First-principles data

| Crystal | Symmetry | Case | Method | Formation energy [eV/atom] | experimental value |
|---|---|---|---|---|---|
| Nb1 Pd15 Se32 | P1 | - | DFT (r2SCAN) | -0.32 | - |
| Ga2 Se5 | Cc | - | optB86b-vdW | -0.39 | - |
| O64 Sb1 V15 Zn24 | Cm | - | DFT (r2SCAN) | -2.11 | - |
| Ir29 W3 | Pm-3m | NSP calculation | DFT (r2SCAN) | -0.11 | - |
| NbO | Fm-3m | - | DFT (r2SCAN) | -1.41 | NbO (Pm-3m): formation enthalpy -98 kcal/mol (298 K) |
| Ir1 Lu3 | Pnma | - | r²SCAN+rVV10 | -0.65 | - |
| smithsonite (zinc(II) carbonate) | R-3c | - | r²SCAN+rVV10 | -1.62 | formation enthalpy -194.2 kcal/mol (precipitated) |
| Cs2 Gd1 I6 Na1 | Fm-3m | - | DFT (r2SCAN) | -1.69 | - |
| Rb2 S4 Sn1 Zn1 | I-4 | - | hybrid DFT (HSE06) | -0.99 | - |
| Al3 Co1 Zr2 | R-3m | - | DFT (r2SCAN) | -0.55 | - |
| Au3 Ca3 In1 | Cmcm | - | DFT (r2SCAN) | -0.77 | - |
| Al4 Cu8 In4 S1 Te15 | P1 | - | HSEsol | -0.46 | - |
| Ag16 In15 Os1 Se8 Te24 | P1 | - | r²SCAN+rVV10 | -0.31 | - |
| AgAlP2Se6 | C2 | - | HSE06+D3 | -0.39 | - |
| La3DyC8 | P4/mmm | - | DFT (r2SCAN) | -0.31 | - |
| In2 S3 Se1 Zn1 | P1 | - | r²SCAN+rVV10 | -0.79 | - |